Computed values

Compound; Space group; Functional; Volume per atom [Å³ per atom]
copper(III) oxide; Fdd2; r²SCAN; 9.8